{"compound": "HgZnSe2", "space_group": "Cm", "system": "(010) surface, 8.3 Å film", "method": "HISS", "theoretical band gap E_g [eV]": 2.19}